{"compound": "HfZrNbN3", "space_group": "P21/m", "method": "PBE", "formation energy per atom [eV per atom]": -1.53}
{"compound": "trigonal PtSnS4", "space_group": "P3m1", "method": "PBE", "remark": "doubtful: it includes the strain energy of another functional's geometry", "formation energy per atom [eV per atom]": -0.35}
{"compound": "vacancy-ordered double perovskite PdCs2I6", "method": "PET-OMat-S (machine-learned potential)", "formation energy per atom [eV per atom]": -0.95}
{"compound": "orthorhombic Pt2Pd2GeNi", "space_group": "Pmmm", "method": "LDA", "remark": "doubtful: it includes the strain energy of another functional's geometry", "formation energy per atom [eV per atom]": -0.03}
{"compound": "trigonal Ga3PAsSb", "space_group": "P3m1", "method": "MS2", "remark": "doubtful: it includes the strain energy of another functional's geometry", "formation energy per atom [eV per atom]": -0.24}
{"compound": "rhombohedral AlRu8Ta3", "space_group": "R3m", "method": "revPBE", "remark": "doubtful: it includes the strain energy of another functional's geometry", "formation energy per atom [eV per atom]": 0.01}
{"compound": "orthorhombic In2Sc2YN5", "space_group": "Imm2", "method": "optB88-vdW", "remark": "doubtful: it includes the strain energy of another functional's geometry", "formation energy per atom [eV per atom]": -1.35}
{"compound": "hexagonal Mo2S3Se", "space_group": "P-6m2", "method": "SevenNet-0 (machine-learned potential)", "remark": "doubtful: it includes the strain energy of another functional's geometry", "formation energy per atom [eV per atom]": -0.84}